A Cd substitutional on Ga in a sheet of BiSb$_{2}$GaSe$_{6}$ (on 1 of 4 sublattice sites) was studied in LDA (remark: doubtful), where its work function equals 5.55 eV.
The (0001) surface of Mn2Ga2Sn [P-3m1] (14.9 Å film) was studied in optPBE-vdW, where its net magnetic moment μ equals 1.16 μB per atom.
Within PET-OMat-S (machine-learned potential), a vanadium substitutional on Mn in AlB2-type MnB$_{2}$ (on 1 of 8 sublattice sites) is found to have an energy of substitution of -1.15 eV.
A Cl substitutional on N (site 1 of 2) in AuTi$_{4}$N$_{3}$ [P6$_{3}$/mmc, hexagonal] (dopant: Cl, 4.17%) was studied in PBEsol, where its electronic DOS in a window of about ±0.4 eV centered on the Fermi energy equals 0.471 states/eV per atom.